We ran SOGGA11 on neutral antisite Ag on the Se sublattice in Y4AgSeS2 (P2/m, #10) (32-atom cell) and found that its near-Fermi-level density of states (DOS, window half-width ≈ 0.4 eV) is 0.545 states/eV per atom.
We ran LDA on Zr substituting for U in UWB4 (Cmmm) (1 in 4) (remark: doubtful: it includes the strain energy of another functional's geometry) and found that its substitution energy E_sub is -0.8 eV.
We ran ωB97X on a neutral O interstitial in rock-salt lead polonide (32-atom cell) and found that its calculated largest eigenvalue gap in the neighborhood of the Fermi level is 2.471 eV and its calculated HOMO-LUMO gap is 0.000 eV.
When Ti3Mo2 (R-3m) is calculated with r²SCAN, the near-Fermi-level density of states (DOS, window half-width ≈ 0.2 eV) is 1.178 states/eV per atom.
We ran vdW-DF-cx on NiAl2 (Immm) (remark: doubtful: it includes the strain energy of another functional's geometry) and found that its formation energy is -0.4 eV per atom.
We ran GGA-PBEsol on a neutral Y vacancy in Y2Pt3CuGe4 (P-4m2, #115) (30-atom cell, from the pure elements) and found that its formation energy E_f is 4.4 eV.
We ran vdW-DF3-opt1 on L10 AuCu and found that its near-Fermi-level density of states (DOS, window half-width ≈ 0.4 eV) is 0.295 states/eV per atom.
When a S substitutional on O in antiperovskite Ba3SnO (1 in 8) is calculated with HSE, the calculated HOMO-LUMO gap is 0.000 eV.